Calculated properties

DFT-PBEsol run on NaNS3 (space group R-3c) finished: E_f = 0.03 eV per atom
r2SCAN+D3(BJ) run on Bi2SeTe2 (space group C2/m) finished: highest Γ-point phonon frequency of the simulation cell = 155.3 cm-1
PET-OMAD-S (machine-learned potential) run on IrCsS2 (space group R3m) (remark: without LO-TO splitting) finished: top zone-centre optical mode = 344 cm-1
WC run on AlGa2ScO6 (space group R-3) (remark: doubtful: it includes the strain energy of another functional's geometry) finished: E_f = -2.71 eV per atom
SG4 run on ordered Mg0.2Cd0.2Zn0.6S (space group R3m) finished: E_f = -0.80 eV per atom
DFT-r2SCAN run on Ga2Ag2MgSr (space group P-3m1) finished: DOS within ~0.2 eV of EF = 0.376 states/eV per atom, direction-averaged Drude plasma frequency = 5.346 eV, intraband plasma energy for polarisation parallel to the basal plane = 6.303 eV, bare c-axis plasma frequency ωp,c = 2.509 eV, ρ0λ averaged over transport directions = 14.36 10⁻¹⁶ Ω m², ab-plane ρ × λ = 10.81 10⁻¹⁶ Ω m²
r2SCAN0 run on MgHg2Se2Te (space group Imm2) finished: computed energy gap = 1.70 eV
DFT-r2SCAN run on Li3AuCl4 (space group R3m) finished: cell volume per atom = 21.5 A^3/atom
DFT-PBEsol run on YNbSe4 (space group C2/c) finished: DOS within ~0.4 eV of EF = 0.178 states/eV per atom
DFT-r2SCAN run on ordered Ga0.75Al0.25P0.5As0.5 (space group Pmm2), at 1.5 GPa finished: cell volume per atom = 21.1 A^3/atom
DFT-PBEsol run on ScNa2O6I (space group R-3) (remark: without LO-TO splitting) finished: top zone-centre optical mode = 795 cm-1
DFT-HSE06 run on ZrPdAuAl (space group Imm2) finished: DOS within ~0.4 eV of EF = 0.358 states/eV per atom
DFT-PBEsol run on WCrF6 (space group R-3) finished: largest on-site spin moment = 2.262 Bohr magnetons
r2SCAN+D4 run on ordered Ba0.5Sr0.5CaOTe (space group P3m1), +2.4% biaxial strain parallel to (0001) finished: strain-induced change in total energy = 5.460 meV/atom, ⟨σ∥⟩ (tension positive) = 1.195 GPa
PET-OMAD-S (machine-learned potential) run on Be2PN3 (space group Cmc2_1) finished: bulk modulus B = 220 GPa
DFT-r2SCAN run on ZrRuPdGa (space group I-4m2) finished: ρ(300 K) = 19.0 μΩ-cm